We ran B2GP-PLYP-D3(BJ)//ωB97X-D3(BJ) on dissociative ionization of gaseous Cr(OH) by electron impact yielding Cr⁺ + OH + 2 e⁻ (remark: not checked against measurements) and found that its thermochemical reaction threshold ΔE(0 K) is 10.31 eV.
When the gas-phase dissociative ionization e⁻ + CF3CH=CHF → CF3CCHF + H⁺ + 2 e⁻ (parent molecule: (E)-1,3,3,3-tetrafluoropropene) is calculated with CCSD(T)//ωB97X-D3(BJ), the thermochemical reaction threshold ΔE(0 K) is 18.60 eV.
When the gas-phase dissociative ionization e⁻ + MoO2Cl2(AsH3) → MoO2Cl2 + AsH3⁺ + 2 e⁻ is calculated with r²SCAN-D4//ωB97X-D3(BJ) (remark: not checked against measurements), the thermochemical reaction threshold ΔE(0 K) is 9.74 eV.
When the gas-phase dissociative electron attachment e⁻ + GaMeCl2 → GaMeCl + Cl⁻ is calculated with B2GP-PLYP-D3(BJ)//ωB97X-D3(BJ) (remark: not checked against measurements), the thermochemical reaction threshold ΔE(0 K) is 0.85 eV.
We ran B2GP-PLYP-D3(BJ)//ωB97X-D3(BJ) on the gas-phase dissociative electron attachment e⁻ + 1-C6H12 → CH2CHCH2CH2 + C2H5⁻ (parent molecule: 1-hexene) (remark: not checked against measurements) and found that its thermochemical reaction threshold ΔE(0 K) is 3.96 eV.
When the gas-phase dissociative ionization e⁻ + HfMeF2 → HfMeF⁺ + F + 2 e⁻ is calculated with ωB97M-V//ωB97X-D3(BJ) (remark: not checked against measurements), the thermochemical reaction threshold ΔE(0 K) is 13.74 eV.
We ran B2GP-PLYP-D3(BJ)//ωB97X-D3(BJ) on the gas-phase dissociative electron attachment e⁻ + Si(NH2)(NMe2) → Si(NH2) + NMe2⁻ (remark: not checked against measurements) and found that its thermochemical reaction threshold ΔE(0 K) is 3.28 eV.
When the gas-phase dissociative electron attachment e⁻ + CH2C≡CH → C2H⁻ + CH2 (parent molecule: propargyl radical) is calculated with ωB97M-V//ωB97X-D3(BJ) (remark: not checked against measurements), the thermochemical reaction threshold ΔE(0 K) is 3.29 eV.
When the gas-phase electron-impact dissociative ionization e + ZrF$_{3}$Cl → ZrF$_{2}$Cl⁺ + F + 2e is calculated with B2GP-PLYP-D3(BJ)//ωB97X-D3(BJ) (remark: not checked against measurements), the thermochemical reaction threshold ΔE(0 K) is 14.56 eV.
When the H⁻ + InH⁺ ion-pair channel of gas-phase InH$_{2}$ under electron impact is calculated with B2GP-PLYP-D3(BJ)//ωB97X-D3(BJ) (remark: not checked against measurements), the thermochemical reaction threshold ΔE(0 K) is 8.74 eV.
We ran B2GP-PLYP-D3(BJ)//ωB97X-D3(BJ) on the gas-phase DEA reaction OsO$_{2}$Cl + e⁻ → OsOCl + O⁻ (remark: not checked against measurements; includes a large, rough spin-orbit shift) and found that its thermochemical reaction threshold ΔE(0 K) is 4.79 eV.
We ran ωB97M-V//ωB97X-D3(BJ) on the gas-phase dissociative electron attachment e⁻ + HfCl3(SMe) → HfCl3 + SMe⁻ (remark: not checked against measurements) and found that its thermochemical reaction threshold ΔE(0 K) is 2.06 eV.
We ran PBE0-D3(BJ)//ωB97X-D3(BJ) on the gas-phase dissociative electron attachment e⁻ + GaCl2(SMe) → GaCl(SMe)⁻ + Cl (remark: not checked against measurements) and found that its thermochemical reaction threshold ΔE(0 K) is 1.68 eV.
When the gas-phase dissociative electron attachment e⁻ + Mo(iPrCp)2H → Mo(iPrCp)2 + H⁻ is calculated with PBE0-D3(BJ)//ωB97X-D3(BJ) (remark: not checked against measurements), the thermochemical reaction threshold ΔE(0 K) is 1.98 eV.
When the reaction InF$_{2}$(NH$_{2}$)(g) + e⁻ → InF$_{2}$⁺(g) + NH$_{2}$(g) + 2e⁻ is calculated with ωB97M-V//ωB97X-D3(BJ) (remark: not checked against measurements), the thermochemical reaction threshold ΔE(0 K) is 11.90 eV.
When the gas-phase dissociative ionization e⁻ + MoHF → MoH + F⁺ + 2 e⁻ is calculated with B2GP-PLYP-D3(BJ)//ωB97X-D3(BJ) (remark: not checked against measurements), the thermochemical reaction threshold ΔE(0 K) is 22.41 eV.